Task: estimate the r2SCAN+rVV10 result for the reaction Si(nBu)(OH)3 → C4H11O3Si* + H* (by O-H scission; Si(nBu)(OH)3 = butyltrihydroxysilane) on bare Ru(0001) surface (1.01 nm² periodic slab model).
Answer: O-H distance at the transition state (a bond that the reaction breaks) 1.32 Å, lower bound on the transition state's imaginary frequency 1298 cm-1 and zero-point correction to the transition-state energy (relative to the separated reactants) -0.25 eV

Task: estimate the r2SCAN+rVV10 result for the reaction O-AlMe(OiPr)* + O → O-Al(OiPr)(CH2)* + OH (hydrogen abstraction by a radical; following O-H* + AlMe2(OiPr) → O-AlMe(OiPr)* + CH4; the grafted Al is bonded to one O and one OH of the surface) on α-cristobalite SiO2(101) with 4.9 single silanols per nm² (1.63 nm² cell).
Answer: O-H distance at the transition state (a bond that the reaction forms) 1.50 Å, C-H distance at the transition state (a bond that the reaction breaks) 1.15 Å and lower bound on the transition state's imaginary frequency 27 cm-1

Task: estimate the r2SCAN+rVV10 result for the reaction Si(nBu)(OH)3 → C4H11O3Si* + H* (by O-H scission; Si(nBu)(OH)3 = butyltrihydroxysilane) on bare Cu(111) surface (0.88 nm² periodic slab model) (remark: crowded by its periodic images).
Answer: O-H distance at the transition state (a bond that the reaction breaks) 1.44 Å, lower bound on the transition state's imaginary frequency 1175 cm-1 and zero-point correction to the transition-state energy (relative to the separated reactants) -0.21 eV